Computed values

formula	system	functional	remark	(+1/0) level relative to the valence band maximum [eV]	(+1/0) level's depth below the conduction band minimum [eV]	(0/−1) level relative to the valence band maximum [eV]	(0/−1) level's depth below the conduction band minimum [eV]	(−1/−2) level relative to the valence band maximum [eV]	(−1/−2) level's depth below the conduction band minimum [eV]
hexagonal gallium mononitride	silver replacing gallium	DD-RSH-CAM	less sure for a partly filled d or f shell	1.16	2.47	1.61	2.03	2.18	1.45